Relaxed structures from a DFT study of NiCp(NO) adsorbed on Ni-terminated δ-Ni2Si(100) (axes b < a < c) precovered with 15.3 Si per nm²

They can include metastable forms and reference structures, such as a clean host or a free molecule. Learned potentials proposed many of the starting structures, and made any amorphous part.

A slab (C5H5NNi49OSi40), relaxed in rev-vdW-DF2 with the first 32 atoms held:
101
Lattice="10.2355 0 0 -0.551 10.2207 0 0 0 25" pbc="T T F"
Ni 0.311 1.679 6
Ni 7.85 4.234 6
Ni 5.154 6.789 6
Ni 2.457 9.344 6
Ni 4.737 0.949 6.646
Ni 2.041 3.504 6.646
Ni 9.58 6.059 6.646
Ni 6.883 8.614 6.646
Si 9.008 0.055 6.872
Si 6.311 2.61 6.872
Si 3.615 5.165 6.872
Si 0.918 7.72 6.872
Si 2.542 1.332 7.232
Si -0.155 3.887 7.232
Si 7.384 6.443 7.232
Si 4.687 8.998 7.232
Ni 8.507 2.226 7.459
Ni 5.81 4.782 7.459
Ni 3.114 7.337 7.459
Ni 0.417 9.892 7.459
Ni 6.777 0.401 8.104
Ni 4.081 2.956 8.104
Ni 1.384 5.511 8.104
Ni 8.923 8.067 8.104
Ni 0.762 2.154 8.508
Ni 8.3 4.709 8.508
Ni 5.604 7.264 8.508
Ni 2.907 9.819 8.508
Ni 9.268 0.329 9.154
Ni 6.571 2.884 9.154
Ni 3.874 5.439 9.154
Ni 1.178 7.994 9.154
Si 5.004 1.228 9.312
Si 2.311 3.785 9.293
Si 9.85 6.343 9.308
Si 7.141 8.9 9.302
Si 8.766 2.515 9.683
Si 6.071 5.063 9.707
Si 3.387 7.608 9.675
Si 0.676 10.161 9.747
Ni 2.809 1.611 9.904
Ni 0.115 4.175 9.898
Ni 7.644 6.72 9.883
Ni 4.944 9.276 9.916
Ni 9.365 8.547 10.614
Ni 7.272 0.917 10.656
Ni 4.578 3.496 10.674
Ni 1.91 6.033 10.681
Ni 0.168 1.621 11.101
Ni 5.007 6.67 11.123
Ni 2.42 9.182 11.102
Ni 7.72 4.08 11.167
Ni 2.026 3.447 11.548
Ni 4.652 0.881 11.563
Ni 9.495 5.994 11.573
Ni 6.799 8.578 11.573
Si 6.212 2.48 12.017
Si 0.823 7.607 11.993
Si 8.361 10.188 12.026
Si 2.464 1.262 12.134
Si -0.203 3.786 12.093
Si 3.529 5.087 12.109
Si 7.279 6.413 12.091
Si 4.58 8.884 12.143
Ni 0.405 9.845 12.432
Ni 8.535 2.152 12.824
Ni 5.778 4.791 12.752
Ni 3.042 7.328 12.857
Ni 6.56 0.267 13.109
Ni 3.982 2.822 13.128
Ni 1.264 5.347 13.081
Ni 8.817 8.006 13.098
Si 7.868 4.239 13.602
Si 0.208 1.396 13.863
Si 5.055 6.627 13.897
Si 2.169 9.191 13.91
Si 1.772 3.253 14.096
Si 9.423 5.947 14.145
Si 6.678 8.4 14.135
Si 4.416 0.712 14.241
Si 5.645 3.524 14.648
Si 7.306 1.84 14.713
Si -0.085 9.395 14.746
Si 2.538 6.478 14.94
N 4.233 5.919 15.394
Si 8.582 7.772 15.523
Si 3.516 2.595 15.575
Si 0.848 4.992 15.569
Si 5.75 10.109 15.585
O 3.601 7.137 16.122
Ni 4.802 4.458 16.492
H 7.6 4.558 17.297
C 6.585 4.547 17.691
H 6.05 6.716 17.773
H 6.116 2.352 17.857
C 5.797 3.385 17.978
C 5.78 5.679 17.962
C 4.527 3.819 18.509
C 4.508 5.227 18.476
H 3.673 5.872 18.739
H 3.72 3.167 18.832

A slab (C5H5NNi49OSi40), relaxed in rev-vdW-DF2 with the first 32 atoms held:
101
Lattice="10.2355 0 0 -0.551 10.2207 0 0 0 25" pbc="T T F"
Ni 0.311 1.679 6
Ni 7.85 4.234 6
Ni 5.154 6.789 6
Ni 2.457 9.344 6
Ni 4.737 0.949 6.646
Ni 2.041 3.504 6.646
Ni 9.58 6.059 6.646
Ni 6.883 8.614 6.646
Si 9.008 0.055 6.872
Si 6.311 2.61 6.872
Si 3.615 5.165 6.872
Si 0.918 7.72 6.872
Si 2.542 1.332 7.232
Si -0.155 3.887 7.232
Si 7.384 6.443 7.232
Si 4.687 8.998 7.232
Ni 8.507 2.226 7.459
Ni 5.81 4.782 7.459
Ni 3.114 7.337 7.459
Ni 0.417 9.892 7.459
Ni 6.777 0.401 8.104
Ni 4.081 2.956 8.104
Ni 1.384 5.511 8.104
Ni 8.923 8.067 8.104
Ni 0.762 2.154 8.508
Ni 8.3 4.709 8.508
Ni 5.604 7.264 8.508
Ni 2.907 9.819 8.508
Ni 9.268 0.329 9.154
Ni 6.571 2.884 9.154
Ni 3.874 5.439 9.154
Ni 1.178 7.994 9.154
Si 5.008 1.232 9.308
Si 2.299 3.79 9.302
Si 9.846 6.339 9.312
Si 7.153 8.895 9.293
Si 8.78 2.498 9.675
Si 6.069 5.051 9.747
Si 3.373 7.626 9.683
Si 0.678 10.174 9.707
Ni 2.801 1.61 9.883
Ni 0.101 4.165 9.916
Ni 7.651 6.721 9.904
Ni 4.957 9.285 9.898
Ni 4.523 3.436 10.613
Ni 7.303 0.923 10.681
Ni 1.879 6.027 10.656
Ni 9.42 8.606 10.674
Ni 0.164 1.559 11.123
Ni 7.814 4.072 11.102
Ni 5.01 6.732 11.101
Ni 2.327 9.19 11.167
Ni 6.868 8.557 11.548
Ni 4.653 0.884 11.573
Ni 1.957 3.468 11.574
Ni 9.495 5.991 11.563
Si 6.216 2.497 11.993
Si 3.518 5.078 12.026
Si 0.818 7.59 12.017
Si 2.437 1.303 12.091
Si 9.973 3.774 12.143
Si 7.307 6.373 12.134
Si 4.638 8.897 12.093
Si 8.371 10.197 12.108
Ni 5.798 4.735 12.431
Ni 3.142 7.263 12.824
Ni 0.384 9.901 12.753
Ni 8.435 2.217 12.856
Ni 6.657 0.237 13.081
Ni 3.975 2.897 13.098
Ni 1.167 5.378 13.109
Ni 8.824 7.933 13.128
Si 2.475 9.35 13.602
Si 0.212 1.517 13.896
Si 7.562 4.081 13.908
Si 5.049 6.506 13.864
Si 4.581 0.837 14.144
Si 1.836 3.291 14.135
Si 6.614 8.363 14.096
Si 9.258 5.822 14.241
Si 0.251 8.635 14.649
Si 5.31 4.285 14.745
Si 1.911 6.952 14.713
Si 7.93 1.368 14.938
N 9.625 0.81 15.393
Si 3.74 2.663 15.523
Si 0.909 4.999 15.585
Si 8.357 7.706 15.574
Si 5.69 10.103 15.569
O 8.992 2.029 16.12
Ni 9.64 9.57 16.492
H 2.199 9.664 17.305
C 1.184 9.655 17.697
H 1.204 1.604 17.776
H 0.709 7.461 17.861
C 0.931 0.568 17.965
C 0.393 8.495 17.982
C 9.892 0.12 18.475
C 9.357 8.932 18.509
H 9.058 0.766 18.735
H 8.548 8.281 18.83

A slab (C5H5NNi49OSi40), relaxed in rev-vdW-DF2 with the first 32 atoms held:
101
Lattice="10.2355 0 0 -0.551 10.2207 0 0 0 25" pbc="T T F"
Ni 0.311 1.679 6
Ni 7.85 4.234 6
Ni 5.154 6.789 6
Ni 2.457 9.344 6
Ni 4.737 0.949 6.646
Ni 2.041 3.504 6.646
Ni 9.58 6.059 6.646
Ni 6.883 8.614 6.646
Si 9.008 0.055 6.872
Si 6.311 2.61 6.872
Si 3.615 5.165 6.872
Si 0.918 7.72 6.872
Si 2.542 1.332 7.232
Si -0.155 3.887 7.232
Si 7.384 6.443 7.232
Si 4.687 8.998 7.232
Ni 8.507 2.226 7.459
Ni 5.81 4.782 7.459
Ni 3.114 7.337 7.459
Ni 0.417 9.892 7.459
Ni 6.777 0.401 8.104
Ni 4.081 2.956 8.104
Ni 1.384 5.511 8.104
Ni 8.923 8.067 8.104
Ni 0.762 2.154 8.508
Ni 8.3 4.709 8.508
Ni 5.604 7.264 8.508
Ni 2.907 9.819 8.508
Ni 9.268 0.329 9.154
Ni 6.571 2.884 9.154
Ni 3.874 5.439 9.154
Ni 1.178 7.994 9.154
Si 4.996 1.224 9.288
Si 2.304 3.778 9.298
Si 9.849 6.347 9.306
Si 7.154 8.896 9.307
Si 8.793 2.475 9.74
Si 6.055 5.075 9.722
Si 3.36 7.635 9.695
Si 0.687 10.162 9.679
Ni 2.793 1.595 9.921
Ni 0.115 4.172 9.889
Ni 7.658 6.733 9.889
Ni 4.95 9.272 9.902
Ni 7.271 0.856 10.623
Ni 4.523 3.441 10.6
Ni 1.862 6.066 10.685
Ni 9.452 8.617 10.713
Ni 7.793 4.179 11.009
Ni 5.003 6.748 11.125
Ni 0.253 1.445 11.202
Ni 2.296 9.231 11.152
Ni 9.532 5.982 11.549
Ni 4.699 0.92 11.562
Ni 1.963 3.448 11.556
Ni 6.86 8.55 11.571
Si 6.238 2.54 11.905
Si 3.523 5.083 11.954
Si 9.99 3.766 12.097
Si 7.296 6.341 12.088
Si 0.815 7.625 12.116
Si 4.645 8.976 12.129
Si 8.395 10.152 12.127
Si 2.481 1.247 12.164
Ni 8.416 2.231 12.501
Ni 5.789 4.718 12.487
Ni 3.129 7.373 12.76
Ni 0.44 9.841 13.012
Ni 6.757 0.278 13.11
Ni 3.923 2.934 13.093
Ni 1.164 5.344 13.13
Ni 8.796 7.801 13.125
Si 0.072 1.548 13.876
Si 5.021 6.572 13.853
Si 2.567 9.42 13.896
Si 4.7 0.925 14.093
Si 1.783 3.237 14.15
Si 7.497 3.887 14.102
Si 6.641 8.37 14.124
Si 9.154 5.669 14.15
Si 2.314 6.545 14.637
Si 8.102 1.654 14.793
Si 5.222 4.349 14.757
Si -0.122 8.662 14.859
Si 6.484 0.049 15.52
Si 3.728 2.651 15.511
Si 0.698 4.859 15.534
N 1.403 7.876 15.534
Si 8.273 7.46 15.618
O 2.384 9 15.565
Ni 1.809 6.499 16.806
H 4.487 6.213 17.788
H 2.731 4.173 18.086
C 3.456 6.302 18.124
C 2.519 5.225 18.259
H 3.172 8.508 18.325
C 2.768 7.502 18.422
C 1.265 5.773 18.724
C 1.414 7.174 18.802
H 0.363 5.206 18.933
H 0.639 7.889 19.064

A slab (C5H5NNi49OSi40), relaxed in rev-vdW-DF2 with the first 32 atoms held:
101
Lattice="10.2355 0 0 -0.551 10.2207 0 0 0 25" pbc="T T F"
Ni 0.311 1.679 6
Ni 7.85 4.234 6
Ni 5.154 6.789 6
Ni 2.457 9.344 6
Ni 4.737 0.949 6.646
Ni 2.041 3.504 6.646
Ni 9.58 6.059 6.646
Ni 6.883 8.614 6.646
Si 9.008 0.055 6.872
Si 6.311 2.61 6.872
Si 3.615 5.165 6.872
Si 0.918 7.72 6.872
Si 2.542 1.332 7.232
Si -0.155 3.887 7.232
Si 7.384 6.443 7.232
Si 4.687 8.998 7.232
Ni 8.507 2.226 7.459
Ni 5.81 4.782 7.459
Ni 3.114 7.337 7.459
Ni 0.417 9.892 7.459
Ni 6.777 0.401 8.104
Ni 4.081 2.956 8.104
Ni 1.384 5.511 8.104
Ni 8.923 8.067 8.104
Ni 0.762 2.154 8.508
Ni 8.3 4.709 8.508
Ni 5.604 7.264 8.508
Ni 2.907 9.819 8.508
Ni 9.268 0.329 9.154
Ni 6.571 2.884 9.154
Ni 3.874 5.439 9.154
Ni 1.178 7.994 9.154
Si 5.011 1.229 9.312
Si 2.298 3.791 9.305
Si 7.152 8.89 9.29
Si 9.85 6.342 9.355
Si 8.785 2.492 9.68
Si 3.363 7.636 9.673
Si 0.683 10.164 9.711
Si 6.06 5.051 9.757
Ni 2.797 1.602 9.885
Ni 0.105 4.169 9.928
Ni 7.655 6.718 9.909
Ni 4.955 9.281 9.912
Ni 4.499 3.404 10.582
Ni 7.298 0.916 10.685
Ni 1.867 6.073 10.669
Ni 9.436 8.592 10.672
Ni 7.838 4.096 11.049
Ni 0.209 1.569 11.123
Ni 4.995 6.784 11.069
Ni 2.342 9.195 11.192
Ni 6.872 8.554 11.538
Ni 4.724 0.884 11.574
Ni 1.977 3.494 11.579
Ni 9.468 5.999 11.646
Si 6.28 2.538 12.027
Si 3.507 5.116 12.007
Si 2.506 1.312 12.097
Si 7.284 6.37 12.149
Si 0.818 7.624 12.07
Si 4.647 8.898 12.128
Si 8.4 10.197 12.079
Si 9.976 3.816 12.157
Ni 5.736 4.74 12.288
Ni 8.469 2.22 12.806
Ni 0.427 9.945 12.785
Ni 3.174 7.283 12.902
Ni 6.704 0.189 13.11
Ni 4.063 2.847 13.062
Ni 1.239 5.462 13.129
Ni 8.821 8.049 13.117
Si 2.458 9.365 13.675
Si 0.336 1.712 13.782
Si 5.125 6.402 13.831
Si 2.003 3.401 14.122
Si 9.298 5.671 14.147
Si 6.674 8.212 14.129
Si 4.641 0.804 14.195
Si 7.977 3.675 14.617
Si 5.585 4.157 14.579
Si 1.805 7.189 14.757
Si -0.03 8.928 14.848
Si 7.967 1.134 14.856
N 9.742 1.137 15.311
Si 3.912 2.724 15.501
Si 8.492 7.428 15.532
Si 1.037 5.121 15.574
Si 5.738 9.897 15.578
O 0.206 0.024 15.957
Ni 8.852 2.516 16.428
H 9.043 5.106 17.611
H 6.664 3.802 17.659
C 8.902 4.054 17.85
C 7.634 3.358 17.868
C 9.909 3.121 18.194
H 0.742 3.312 18.238
C 7.871 2.013 18.291
H 7.12 1.234 18.392
C 9.268 1.856 18.448
H 9.784 0.926 18.677
